Compound, Space group, System, Functional, Remark, Result
WV2HfO10, P4, -, PBEsol, doubtful, directionally averaged hole effective mass (harmonic mean) 0.585 m0
ordered CuZn0.5Cd0.5GaS3, P1, "(001) biaxial strain, ε = -2.4%", BEEF-vdW, -, directionally averaged hole effective mass (harmonic mean) 0.491 m0
Cd5Zn2Se7, R3m, +1.5% biaxial strain in the (0001) plane, PBEsol, -, directionally averaged hole effective mass (harmonic mean) 0.260 m0; energy difference ΔE with respect to the unstrained lattice 2.943 meV atom⁻¹; average of the two in-plane principal stresses (tension taken as positive) 1.316 GPa
CuAgSbO3, Pc, -, PBEsol+U+D3(BJ), -, directionally averaged hole effective mass (harmonic mean) 2.885 m0
In2CN2O2, P63/mmc, -, HSE06, doubtful, directionally averaged hole effective mass (harmonic mean) 1.372 m0
SnHgLi2SSe3, Cm, -, LMBJ, -, directionally averaged hole effective mass (harmonic mean) 0.623 m0
CaC2, I4/mmm, +4.5% biaxial strain in the (001) plane, mBJ, -, directionally averaged hole effective mass (harmonic mean) 1.229 m0
CuHSe, Ama2, -, r2SCAN, -, directionally averaged hole effective mass (harmonic mean) 0.267 m0; optical transition energy (median) 4.417 eV
tetragonal TiCaO3, I4/mcm, -2.25% [001] uniaxial strain, PBEsol, -, directionally averaged hole effective mass (harmonic mean) 1.959 m0; energy difference ΔE with respect to the unstrained lattice 6.237 meV atom⁻¹; tension-positive uniaxial stress -8.002 GPa
C6H14Fe2N4O4S2, P-1, -, mTASK, doubtful, directionally averaged hole effective mass (harmonic mean) 6.606 m0
ZnFr4P2, R-3m, -, r2SCAN, -, directionally averaged hole effective mass (harmonic mean) 1.052 m0; G_VRH 6.32 GPa; VRH Young's modulus 16.50 GPa; C11 23.75 GPa; C12 10.96 GPa
SnBi2TeSe4, P1, -, PBEsol, doubtful, directionally averaged hole effective mass (harmonic mean) 0.444 m0